C15H10N2O in No. 2 was studied in r2SCAN+rVV10, where its V/N equals 9.9 A^3/atom.